- Li2BiNbO6 (R3): DFT (r2SCAN) (remark: doubtful) m$_{h}$* (harmonic average over directions) 2.279 m₀